{"formula": "clean Ir(111)", "case": "ordered monolayer of the alcohol C10H5F17O (R-OH → RO* + ½ H2, R = 1H,1H,2H,2H-perfluorodecyl), surface density 2.24 molecules per nm², 1 in each cell", "xc": "r²SCAN+rVV10 on rev-vdW-DF2 geometries", "remark": "this kind of calculation missed its lab check; such changes were mostly too negative", "change in work function on coating [eV]": 0.14}
{"formula": "the reaction CH3NCH2* → CH3NCH* + H* on Ni(111)", "xc": "harmonic transition-state theory on optB88-vdW//rev-vdW-DF2", "remark": "the same calculation in rev-vdW-DF2 missed its lab check on barriers", "log10 of the forward rate constant in s⁻¹ (200 °C)": 10.8, "log10 of the forward rate constant in s⁻¹ (300 °C)": 11.2, "log10 of the forward rate constant in s⁻¹ (400 °C)": 11.5, "log10 of the backward rate constant in s⁻¹ (300 °C, per site at unit coverages)": 6.8, "log10 of the reaction probability per collision from the gas (300 °C)": 0.0}
{"formula": "a-In–Ga–Zn–O with cation ratio In:Ga:Zn = 1:3:6", "case": "Zn atom (neighbours O at 1.93, 2.01 and 2.09 Å; H at 1.63 Å; nearest metal In at 3.14 Å; 1.63 Å from the defect) at an O vacancy holding one H (charge -1; as H on metal; the missing O was bonded to 4 Zn; nearest metals Zn at 1.6 Å, Zn at 1.8 Å, Zn at 1.8 Å, Zn at 2.3 Å and Zn at 3.1 Å)", "xc": "DFT (r2SCAN)", "remark": "not checked against measurements; a learned potential made the glass; metals trap two of the electrons, and in HSE06 such forms are almost never as stable as charge +1; without the cell's charged background, about 0.2 eV higher per unit of positive charge; with the core hole its sign may differ", "initial-state Zn 1s binding-energy shift (relative to its element's mean in the defect-free film) [eV]": 0.26, "initial-state Zn 1s binding-energy shift (relative to the same atom without the defect) [eV]": -0.01}
{"formula": "amorphous InGa3Zn2O8 capped with amorphous Al2O3", "case": "O vacancy (charge +2; 1.2 Å into the amorphous Al2O3 from the interface; nearest its centre are O at 1.6 Å, Al at 2.0 Å and O at 2.6 Å) in a stack", "xc": "PBEsol on HSE06 geometries", "remark": "atoms' shifts narrowly missed their lab check; one small model of the interface; includes a wider rearrangement of the stack; atoms move off their sites", "initial-state O 1s binding-energy shift caused by the defect (one atom 3.0 Å from the defect's centre, the lower in value of 2 sorts there) [eV]": 0.05, "initial-state O 1s binding-energy shift caused by the defect (one atom 3.0 Å from the defect's centre, the higher in value of 2 sorts there) [eV]": 0.24, "initial-state Zn 2p binding-energy shift caused by the defect (one atom 3.0 Å from the defect's centre) [eV]": 0.04, "initial-state Al 2p binding-energy shift caused by the defect (one atom 3.1 Å from the defect's centre) [eV]": 0.30, "initial-state O 1s binding-energy shift caused by the defect (one atom 3.1 Å from the defect's centre) [eV]": 0.34, "initial-state O 1s binding-energy shift caused by the defect (one atom 3.2 Å from the defect's centre) [eV]": 0.95}
{"formula": "NH2-, OH- and NH-terminated amorphous Si2N2O (1.7, 3.4 and 3.4 per nm², respectively)", "case": "C atom (bonded to O and 2 C, and to N of the surface) of intact adsorbed hexafluoroacetylacetone (enol), areal coverage of 0.85 per square nanometer", "xc": "r²SCAN ΔSCF on r²SCAN+rVV10 geometries", "remark": "not checked against measurements; one small patch, and a learned potential made the glass; the surface is metastable, as it has a lower form; at best metastable, as a reacted form is lower", "core-level C 1s binding-energy shift (relative to C bonded to O and 2 C in gaseous Hhfac, 1.31, 1.36 and 1.52 Å from its heavy neighbours) [eV]": -0.77, "initial-state part of the C 1s shift (relative to C bonded to O and 2 C in gaseous Hhfac, 1.31, 1.36 and 1.52 Å from its heavy neighbours) [eV]": 0.03, "final-state (screening) part of the C 1s shift (relative to C bonded to O and 2 C in gaseous Hhfac, 1.31, 1.36 and 1.52 Å from its heavy neighbours) [eV]": -0.80}
{"formula": "H interstitial in amorphous In-Ti-O (In:Ti = 5:1)", "case": "155-atom model no. 3, EF = E_CBM, chemical potential from ½H2", "xc": "DFT (r2SCAN)", "remark": "a learned potential made the glass; not checked against measurements", "formation energy at the most stable site (charge +1) [eV]": -1.09, "formation energy at the most stable site (charge -1, counting only the hydride at -1) [eV]": 0.80, "formation energy at the most stable site (charge -1, as a hydroxyl beside two trapped electrons) [eV]": 0.11}
{"formula": "α-alumina", "sg": "R-3c", "case": "Mg incorporated on the Al sublattice complexed with N incorporated on the O sublattice, charge +1, spin 1/2, about C1 symmetry, nucleus: Al with 5 O at 1.85 to 1.97 Å and 1 N at 1.93 Å, 1.93 Å from the atom with the most spin", "xc": "r²SCAN on HSE06 geometries", "quadrupole coupling eQVzz/h of ²⁷Al [MHz]": -5.20, "net spin on the atom (in its Voronoi cell) [electrons]": -0.005}
{"formula": "Ge(111), with one H on each top Ge atom", "case": "etch step (*Ge)3GeH + Br(g) → (*Ge)3Ge• + HBr(g) (Br• taking H), 1.25 nm² cell", "xc": "HSE06-D3(BJ)//r²SCAN+rVV10 with a CCSD(T) cluster correction", "remark": "this method missed its lab check on barriers; no saddle was found; semilocal DFT tends to lower or remove radicals' barriers", "overall barrier (largest rise from any state to a later one, desorption included) [eV]": 0.15}
{"formula": "WC", "sg": "P-6m2", "case": "WC-type structure, in compression along [0001], other stresses relaxed", "xc": "DFT (r2SCAN)", "volume change (at 12% compressive strain) [%]": -6.8, "volume change (at 14% compressive strain) [%]": -7.7, "volume change (at 16% compressive strain) [%]": -8.3, "volume change (at 18% compressive strain) [%]": -8.0, "volume change (at 19% compressive strain) [%]": -7.0, "volume change (at 20% compressive strain) [%]": -5.7}
{"formula": "fluorinated (10-10)-oriented wurtzite ZnO, fluorine areal density 11.9×10¹⁴ cm⁻²", "case": "ligand transfer F* + SiF3Cl → Cl* + SiF4, which hands Cl to a top Zn atom (originally bonded to 4 F and 1 O), 1.34 nm² slab cell", "xc": "ωB97M-V//r²SCAN+rVV10", "remark": "r2SCAN+rVV10 missed its lab check on barriers; a higher saddle may lie on the way; other bonds change too; the product has a lower form; the saddle covers only a later part of the step; the saddle may be that of another motion; the surface is metastable, as it has a lower form", "overall barrier (largest rise from any state to a later one, desorption included) [eV]": 1.02}
{"formula": "β-silicon nitride", "case": "Pb incorporated on the Si sublattice, charge -1, spin 1/2, about Cs symmetry, nucleus: Si with 4 N at 1.70 to 1.73 Å, 5.89 Å from the atom with the most spin, mean of 2 alike", "xc": "hybrid DFT (HSE06)", "remark": "this charge is never the stable one; the isotropic part lacks core polarization", "principal ²⁹Si hyperfine value (smallest in size) [MHz]": -8.98, "principal ²⁹Si hyperfine value (middle in size) [MHz]": -9.04, "principal ²⁹Si hyperfine value (largest in size) [MHz]": -10.4}
{"formula": "H-covered Si(111)", "case": "reaction Si(SiH3)4(g) + H* → Si(SiH3)3* + SiH4(g) (exchange with a surface group; the two bonds swap partners) at a surface Si atom, in-plane supercell area 1.15 nm²", "xc": "r²SCAN+rVV10", "Si-Si distance at the transition state (a bond that the reaction forms) [Å]": 3.87, "Si-H distance at the transition state (a bond that the reaction forms) [Å]": 1.59, "Si-Si distance at the transition state (a bond that the reaction breaks) [Å]": 3.26, "Si-H distance at the transition state (a bond that the reaction breaks) [Å]": 1.68, "lower bound on the transition state's imaginary frequency [cm-1]": 103}
{"formula": "reaction MoCp2Cl2* + O* → MoCpCl2* + cyclo[CH(O)CHCHCHCH]* on Mo(110) precovered with 9.1 O per nm²", "case": "slab cell with a surface area of 1.75 nm²", "xc": "r²SCAN+rVV10//rev-vdW-DF2", "remark": "the same calculation in rev-vdW-DF2 missed its lab check on clean surfaces' barriers; the barrier may be far too high, as the path may not begin at the reactant's lowest pose; only an estimate, as no saddle converged", "activation barrier from the separately adsorbed reactants [eV]": 1.07}
{"formula": "isolated Si atom on suspended monolayer h-BN with one B monovacancy", "case": "at its landing site", "xc": "HSE06-D3(BJ) on r²SCAN+rVV10 geometries", "net spin moment [μB]": 1, "theoretical gap between the filled and empty levels at Γ (in a periodic sheet of 71 atoms) [eV]": 2.90}
{"formula": "H adatom on Fe(100)", "xc": "transition-state theory on r²SCAN+rVV10 with RPBE's prefactor", "remark": "this method missed its lab check on barriers; only a scale, as the barrier is under 3 kT", "rate per path of hopping in the easiest direction (250 °C) [s⁻¹]": 1.2e+12, "rate per path of hopping in the easiest direction (400 °C) [s⁻¹]": 2.1e+12}
{"formula": "gallium arsenide", "case": "vanadium incorporated on the Ga sublattice, charge -1, spin 3/2, about C3v symmetry, nucleus: V with 4 As at 2.50 to 2.51 Å, part of the defect and with the most spin", "xc": "PBEsol on HSE06 geometries", "net spin on the atom (in its Voronoi cell) [electrons]": 2.504}
{"formula": "SiH4* → SiH3* + H* step on Si-terminated t-MoSi2(112) at a C6H6 precoverage of 1.8 nm⁻²", "case": "slab cell with a surface area of 1.65 nm²", "xc": "rev-vdW-DF2", "remark": "this method missed its lab check on clean surfaces' barriers; the clean surface's cell may differ in width; it binds differently on the clean surface", "energy of the transition state less that on the clean surface, both relative to the gas [eV]": -0.08}
{"formula": "hydroxylated hexagonal La2O3(0001), with 10.0 OH per nm²", "case": "band of the bend of OH bonded to Hf and two La (the 4th highest in wavenumber of 4 such; one mode per cell) at the reacting site after the step O-HfCl3* + H2O → O-HfCl2(OH)* + HCl (earlier: HfCl4 binds at O-H and loses Cl as HCl), 1.2 nm² cell", "xc": "DFT-PBEsol", "remark": "not checked against measurements; one of several forms of this termination; the product may have lower forms; less sure, as it couples to atoms that were held", "infrared intensity (per cell, field normal to the surface) [km/mol]": 6.4}
{"formula": "amorphous In-Ga-Zn oxide (In:Ga:Zn = 3:2:1)", "case": "Zn atom (bonded to 4 O; 3.28 Å from the defect) at interstitial H (charge -1; as H on metal; nearest metals Zn at 1.8 Å, In at 1.8 Å, In at 2.7 Å, Zn at 3.3 Å and Zn at 3.3 Å)", "xc": "LAK on r²SCAN geometries", "remark": "such values missed their lab check; a learned potential made the glass; usually not the lowest form at this charge", "quadrupole coupling C_Q of ⁶⁷Zn [MHz]": -9.6}
{"formula": "2H-MoTe2 (P63/mmc) with a substitutional S_Te density of 2.6×10²⁰ cm⁻³ (1% of the Te sublattice)", "case": "neutral dopants periodically arranged in the layered bulk, cell fixed to the undoped r2SCAN+rVV10 one, spin-orbit interaction omitted", "xc": "r²SCAN on r²SCAN+rVV10 geometries", "remark": "not checked against measurements", "number of free carriers per dopant in the host's bands": 0.00}
{"formula": "bixbyite indium oxide", "sg": "Ia-3", "case": "C incorporated on the O sublattice complexed with Ti incorporated on the In sublattice, charge +2, C1 symmetry, local vibrational mode: the 2nd highest of 2, mainly a stretch of Ti-C", "xc": "PBEsol at r²SCAN's lattice", "remark": "its lab check passed, but had no case like this", "harmonic wavenumber [cm-1]": 677}
{"formula": "bare CoSi2(111), ending in a Si-Co-Si trilayer", "case": "B atom (bonded to 3 H, and to Si and Co of the surface) of intact adsorbed BH3, coverage 0.91 per nm²", "xc": "RPBE ΔSCF on r²SCAN+rVV10 geometries", "remark": "its lab check passed, but had no case like this", "core-level B 1s binding energy (from the Fermi level, calibrated to one measured line) [eV]": 187.60}
{"formula": "a-In-Zn-O (cation ratio In:Zn = 1:2)", "case": "O atom (bonded to 1 In and 3 Zn; 3.02 Å from the defect) at an O vacancy (charge 0; the missing O was bonded to 2 In and 1 Zn; nearest metals Zn at 1.6 Å, In at 1.7 Å, In at 1.8 Å, In at 3.3 Å and Zn at 3.6 Å)", "xc": "DFT (r2SCAN)", "remark": "not checked against measurements; a learned potential made the glass; with the core hole its sign may differ", "initial-state O 1s binding-energy shift (relative to its element's mean in the defect-free film) [eV]": -0.41, "initial-state O 1s binding-energy shift (relative to the same atom without the defect) [eV]": 0.11}
{"formula": "the aqueous cleavage of the Ge-O bond of Ge(OH)3-OGe(OH)3 (a cluster model of GeO2) by F⁻", "case": "2 further explicit waters, etchant at 1 mol/L, associative path", "xc": "r²SCAN-D4/SMD//B3LYP-D4", "remark": "this method missed its lab check", "Gibbs energy of the reactant complex relative to the separated reactants (25 °C) [kJ/mol]": -24.2, "Gibbs energy of the first transition state relative to the separated reactants (Ge-F forms, 25 °C) [kJ/mol]": -8.2, "Gibbs energy of the intermediate relative to the separated reactants (adduct, 25 °C) [kJ/mol]": -28.7, "Gibbs energy of the second transition state relative to the separated reactants (Ge-O breaks, 25 °C) [kJ/mol]": 23.9, "Gibbs energy of the product complex relative to the separated reactants (25 °C) [kJ/mol]": -28.2}